First-principles data

| Crystal | Symmetry | System | Theory | Result |
|---|---|---|---|---|
| MoCr<sub>2</sub>PtN | P4/mmm | - | r2SCAN meta-GGA | net spin moment 0.00 Bohr magnetons per atom |
| CaScAlSiO<sub>6</sub> | C2 | - | r2SCAN meta-GGA | shortest Si–O distance 1.61 Å; shortest Al–O distance 1.72 Å; shortest Sc–O distance 1.99 Å; shortest Ca–O distance 2.33 Å |
| C16H11NO2 | P-1 | - | r2SCAN+rVV10 | electron effective mass along an axis tilted 7 degrees from [111] 2.2 mₑ; electron effective mass along an axis tilted 19 degrees from [1−10] 4.5 mₑ; electron effective mass along an axis tilted 4 degrees from [11−1] 5.2 mₑ |
| C<sub>5</sub>H<sub>16</sub>N<sub>2</sub>O<sub>11</sub>S<sub>2</sub>U | P-1 | - | HSE06 hybrid DFT | theoretical direct band gap 4.14 eV; theoretical band-gap energy (incl. SOC) 3.92 eV; theoretical spin-orbit-corrected direct band-gap energy 3.95 eV |
| Tb<sub>2</sub>O<sub>3</sub> | C2/m | - | r2SCAN meta-GGA | average Bader volume per Tb atom 13.9 Å³; average Bader volume per O atom 14.0 Å³ |
| CaLa<sub>2</sub>Se<sub>4</sub> | I-42d | - | r2SCAN+rVV10 | electron effective mass 0.74 mₑ |
| NaTl<sub>2</sub>HgCl<sub>5</sub> | Cmc2<sub>1</sub> | - | r2SCAN+rVV10 | centroid of the occupied Cl 3p PDOS (E<sub>VBM</sub> = 0) -2.08 eV |
| La<sub>2</sub>YbNiPt<sub>2</sub>Pb<sub>3</sub> | Amm2 | - | r2SCAN meta-GGA | EFG tensor eigenvalue V<sub>zz</sub> for La 4.25 ×10²¹ V/m²; asymmetry parameter of the electric field gradient at La 0.51; magnitude of the La quadrupole coupling constant 21.2 MHz; highest nuclear quadrupole resonance frequency of lanthanum 4.41 MHz; EFG tensor eigenvalue V<sub>zz</sub> for Ni 2.88 ×10²¹ V/m²; asymmetry parameter of the electric field gradient at Ni 0.32 |
| Pd<sub>8</sub>CuZn<sub>2</sub> | C2/m | - | r2SCAN meta-GGA | magnitude of the Zn quadrupole coupling constant 4.51 MHz; highest nuclear quadrupole resonance frequency of zinc 1.33 MHz |
| Ni2Pt3Zn | P4/mmm | - | r2SCAN meta-GGA | Drude plasma energy ħΩ_p 6.07 eV; Fermi velocity v<sub>F</sub> (rms) 4.99 ×10⁵ m/s; product of electrical resistivity ρ and carrier mean free path λ 8.65 ×10⁻¹⁶ Ω m²; lowest plasma frequency ω<sub>p</sub> 5.36 eV; ω<sub>p</sub>,max 6.39 eV; figure of merit ρλ along the optimal transport axis 7.39 ×10⁻¹⁶ Ω m² |
| Rh<sub>14</sub>IrCu | Amm2 | 193Ir Mössbauer spectrum | r2SCAN meta-GGA | δ(Ir) relative to metallic Ir 0.71 mm/s |
| Nb3P6TeO24 | R3 | - | r2SCAN meta-GGA | mean atomic volume 14.5 Å³ per atom |
| NiPd<sub>2</sub>Sn<sub>6</sub> | P2<sub>1</sub>/c | - | r2SCAN meta-GGA | number of 5p electrons per tin atom in filled states 2.5; barycentre of the filled part of the Sn 5p band referenced to the Fermi energy -3.51 eV |
| MnSb3 | Pnma | - | r2SCAN meta-GGA | local magnetic moment on Mn 3.86 Bohr magnetons |
| Co2PdGa3 | P4/mmm | - | r2SCAN meta-GGA | B<sub>0</sub> 174 GPa |
| YbF<sub>2</sub> | P4<sub>2</sub>/mnm | - | r2SCAN meta-GGA | real part of the dielectric constant at a wavelength of 633 nm 2.5; imaginary permittivity ε″ at 633 nm 0.32 |